Calculated properties

Al5BN3P3 (Cm) by DFT (PBEsol) → electronic density of states near the Fermi level (within about 0.4 eV) 0.069 states/eV per atom
ThB2C (R-3m) by vdW-DF-cx → electronic density of states near the Fermi level (within about 0.4 eV) 0.245 states/eV per atom
C36 NbCo2 (P63/mmc) by r2SCAN meta-GGA → electronic density of states near the Fermi level (within about 0.4 eV) 1.387 states/eV per atom
W3Ti2NbN6 (P3m1) by RPBE → electronic density of states near the Fermi level (within about 0.4 eV) 0.425 states/eV per atom
NbZr2TaO8 (P-4m2) by LAK (remark: doubtful) → electronic density of states near the Fermi level (within about 0.4 eV) 0.521 states/eV per atom
NbCrS4 (Cmmm), in the ferromagnetic phase by DFT (PBEsol) → electronic density of states near the Fermi level (within about 0.4 eV) 0.525 states/eV per atom, spin polarization ratio near the Fermi energy 26.80 %, maximum site-projected spin moment 2.119 μB
Ta2Zr3Si3 (P6_3/mcm) by r2SCAN meta-GGA → electronic density of states near the Fermi level (within about 0.4 eV) 0.500 states/eV per atom
Ga5SbP6 (P3m1) by DFT (PBEsol) → electronic density of states near the Fermi level (within about 0.4 eV) 0.260 states/eV per atom